Q: What does r2SCAN+rVV10 give for the reaction CH3* + H* → CH4(g) (recombinative desorption) at two neighbouring rebonded atoms at a step's foot (Si-CH3 and Ge-H) on otherwise adsorbate-free Si(001)-(2×1) slab containing rebonded SB steps (4.73 nm² cell) (remark: its electronic state is in doubt; the steps were kept buckled, though a level form with spins is lower in some methods)?
A: The ZPE correction to E$_a$ is -0.11 eV.

Task: estimate the r2SCAN+rVV10 result for the reaction SiH4(g) → SiH3* + H* (dissociative adsorption; SiH3 goes to the Ga adatom and H to the Ga rest atom) at an adatom and the nearest rest atom (bare Ga and bare Ga) on clean GaN(0001)-2×2 with Ga adatoms (1.05 nm² cell) (remark: other bonds change too).
Answer: ZPE correction to the activation barrier, relative to the adsorbed state -0.03 eV and zero-point energy correction to the transition-state energy relative to the separated reactants 0.01 eV

Task: estimate the r2SCAN+rVV10 result for the reaction Si2H6(g) → Si2H5* + H* (dissociative adsorption) at two top atoms that surface each other across a trough (bare Si and bare Si) on Si(110) surface with all other surface sites capped by H (1.25 nm² cell).
Answer: ZPE correction to the activation barrier, relative to the adsorbed state -0.06 eV, zero-point energy correction to the transition-state energy relative to the separated reactants -0.06 eV, zero-point vibrational contribution to ΔE$_{ads}$ in the pre-reaction state 0.00 eV and zero-point vibrational energy (ZPVE) correction to the reaction energy of the product relative to the separated reactants 0.06 eV

Q: What does r2SCAN+rVV10 give for the reaction N-H* + AlCl3 → N-AlCl2* + HCl (first ligand exchange) on α-cristobalite SiO$_2$(101) with 4.9 NH$_2$/nm² (1.63 nm² cell) (remark: the surface is metastable, as it has a lower form)?
A: The ZPE correction to the activation barrier, relative to the adsorbed state is -0.04 eV, the zero-point energy correction to the transition-state energy relative to the separated reactants is 0.04 eV, the zero-point vibrational contribution to ΔE$_{ads}$ in the pre-reaction state is 0.08 eV and the zero-point energy correction to the reaction energy from the separated reactants to the separated products is -0.07 eV.

Task: estimate the r2SCAN+rVV10 result for the reaction N2H4 → NH2* + NH2* (dissociative adsorption) on adsorbate-free Mo(110) (1.12 nm² cell).
Answer: ZPE correction to the activation barrier, relative to the adsorbed state -0.12 eV, zero-point energy correction to the transition-state energy relative to the separated reactants -0.04 eV, zero-point vibrational contribution to ΔE$_{ads}$ in the pre-reaction state 0.08 eV and zero-point vibrational energy (ZPVE) correction to the reaction energy of the product relative to the separated reactants -0.04 eV

Task: estimate the r2SCAN+rVV10 result for the reaction GeH2(g) + H* → GeH3* (insertion in a surface bond) at a surface Ge atom on (110) face of germanium capped with hydrogen atoms (1.36 nm² cell).
Answer: ZPE correction to the activation barrier, relative to the adsorbed state -0.02 eV, zero-point energy correction to the transition-state energy relative to the separated reactants 0.06 eV, zero-point vibrational contribution to ΔE$_{ads}$ in the pre-reaction state 0.08 eV and zero-point vibrational energy (ZPVE) correction to the reaction energy of the product relative to the separated reactants 0.14 eV

Q: What does r2SCAN+rVV10 give for the reaction Hf(NEtMe)4 → Hf(NEtMe)3* + NEtMe* (dissociative adsorption) on TiN(100) clean surface (1.16 nm² cell) (remark: crowded by its periodic images; its electronic state is in doubt)?
A: The ZPE correction to the activation barrier, relative to the adsorbed state is -0.01 eV.

Q: What does r2SCAN+rVV10 give for the reaction O-Zr(C5H5)(NMe2)2* + O3 → O-Zr(NMe2)2(C5H5O3)* (oxidant's insertion; following O-H* + ZrCp(NMe2)3 → O-Zr(C5H5)(NMe2)2* + HNMe2; the grafted Zr is bonded to two O of the surface) on m-ZrO$_2$($\bar{1}$11) surface hydroxylated with 4.5 bridge-bonded OH per nm² (1.33 nm² cell) (remark: an electron probably moves on adsorption; the surface has already gained unpaired spins)?
A: The ZPE correction to the activation barrier, relative to the adsorbed state is 0.00 eV and the zero-point vibrational contribution to ΔE$_{ads}$ in the pre-reaction state is 0.05 eV.

Task: estimate the r2SCAN+rVV10 result for the reaction N2H4(g) → N2H3* + H* (dissociative adsorption; N2H3 goes to the Al rest atom and H to the Al adatom) at an adatom and the nearest rest atom (bare Al and bare Al) on clean AlN(0001)-(2×2) with Al adatoms (1.00 nm² cell).
Answer: ZPE correction to the activation barrier, relative to the adsorbed state -0.22 eV, zero-point energy correction to the transition-state energy relative to the separated reactants -0.14 eV, zero-point vibrational contribution to ΔE$_{ads}$ in the pre-reaction state 0.08 eV and zero-point vibrational energy (ZPVE) correction to the reaction energy of the product relative to the separated reactants -0.02 eV

Q: What does r2SCAN+rVV10 give for the reaction H* + H* → H2(g) (recombinative desorption) at two neighbouring top atoms (C-H and C-H) on 4H-SiC (000$\bar{1}$) surface with all dangling bonds capped by H (0.98 nm² cell)?
A: The ZPE correction to E$_a$ is -0.28 eV and the zero-point vibrational contribution to the energy of reaction to the separated products is -0.32 eV.

Q: What does r2SCAN+rVV10 give for the reaction (O)2AlEt* + H2O → (O)2Al(OH)* + C2H6 (co-reactant's ligand exchange; following O-H* + AlEt3 → O-AlEt2* + C2H6 and then O-H* + O-AlEt2* → (O)2AlEt* + C2H6; the grafted Al is bonded to one Al, two O and one OH of the surface) on (0001)-oriented α-Al$_2$O$_3$ with a hydroxylated surface, 15.3 bridge-bonded OH per nm² (1.37 nm² cell) (remark: the saddle covers only a later part of the step)?
A: The ZPE correction to the activation barrier, relative to the adsorbed state is -0.10 eV and the zero-point energy correction to the transition-state energy relative to the separated reactants is -0.01 eV.

Q: What does r2SCAN+rVV10 give for the reaction N (adatom) + As (top layer) → N (top layer) + As (adatom) (an adatom's exchange into the top layer) on AlAs(110) clean surface (1.36 nm² cell)?
A: The ZPE correction to E$_a$ is -0.02 eV and the zero-point correction to ΔE$_{rxn}$ is 0.02 eV.